Within ωB97X-D3(BJ), gaseous Ge(tBu)Cl3⁺ (doublet, cation of: (tert-butyl)trichlorogermane) is found to have a Ge–C distance (center to ligand) of 2.289 Å, a Ge–Cl distance (center to ligand) of 2.083 Å, a C–Ge–Cl angle of 104 degrees and a ∠Cl–Ge–Cl of 114 degrees.